Simulation summary

Sc4CGa2 (space group #139), constrained to the Y4CGa2 lattice by hybrid DFT (HSE06) => shear modulus (Hill average) 16.67 GPa, Young's modulus (Hill average) 34.77 GPa, elastic constant C11 78.22 GPa, elastic constant C12 -17.28 GPa, elastic constant C13 2.34 GPa, elastic constant C33 11.86 GPa
Hf2SnGeO8 (space group #119) by DFT (r2SCAN) => lattice constant a 6.702 Å, lattice constant c 6.536 Å, density 7.650 g/cm³, mean distance to the nearest neighbour 1.884 Å, shortest distance from Ge to its first shell of neighbours 1.759 Å, longest distance from Ge to its first shell of neighbours 1.759 Å
Fe6InGe (space group P4/mmm) by MACE-MPA-0 (machine-learned potential) => bulk modulus 157 GPa
Pd3Se2 (space group #155) by SevenNet-l3i5 (machine-learned potential) => shear modulus (Hill average) 15.01 GPa, Young's modulus (Hill average) 42.03 GPa, elastic constant C11 102.7 GPa, elastic constant C12 75.43 GPa, elastic constant C13 50.85 GPa, elastic constant C33 85.87 GPa
Ir8Li3ZnGe4 (space group #139) by r²SCAN+SOC => volume 13 Å³/atom
Ba2CoNiSb2 (space group #187) by DFT (PBEsol) => density 6.523 g/cm³, mean distance to the nearest neighbour 2.849 Å, lattice constant a 4.358 Å, lattice constant c 9.839 Å, mean distance from the Co site to its 3 nearest neighbours 2.516 Å
ScNb2O6 (space group #4) by DFT (PBEsol) => density of states within about 0.4 eV of the Fermi level 0.394 states/eV per atom
AuCuIn2 (space group #156) by DFT (PBEsol) (remark: doubtful) => mean Fermi velocity 8.224 10⁵ m/s
La2PbI2 (space group R-3m), +0.5% biaxial strain in the (001) plane by rev-vdW-DF2 => computed smallest direct gap 0.447 eV
Mn7LiCu4 (space group #25) by DFT (r2SCAN) => computed band gap 0.0 eV
BaVO2H (space group #123) by DFT (LDA) => net magnetic moment 0.1 μB/atom
CrTi2NbN4 (space group #12) by BLYP => net magnetic moment 0.1 μB/atom